HSE06 on r2SCAN geometries predicts that a Zn atom (bonded to 4 O; 3.52 Å from the defect) at an O vacancy holding one H (charge +1; as H on metal; the missing O was bonded to 1 In, 2 Ga and 1 Zn; nearest metals Ga at 2.0 Å, Ga at 2.0 Å, Zn at 2.1 Å, In at 2.4 Å and Zn at 3.7 Å) in low-density amorphous InGaZnO$_{4}$ (5.24 g/cm³) (remark: such values missed their lab check; a learned potential made the glass; the structure isn't a minimum in HSE06) has a quadrupole coupling C_Q of ⁶⁷Zn of 19.8 MHz.